DFT results

When Ru at the Σ3 (112)[1-10] symmetric tilt grain boundary in fcc Ir (one solute atom per 0.72 nm²) is calculated with r2SCAN meta-GGA (remark: this method missed its lab check), the minimum segregation energy over all sites, relative to a substitutional site in bulk Ir (negative if bound) is 0.02 eV.